DFT results

Q: What does DFT-r2SCAN give for NaV2O6H (C2/c)?
A: The mean atomic volume is 14.0 Å^3/atom.

Q: What does DFT-r2SCAN give for Y2AgGa (Fm-3m)?
A: The mean atomic volume is 23.4 Å^3/atom.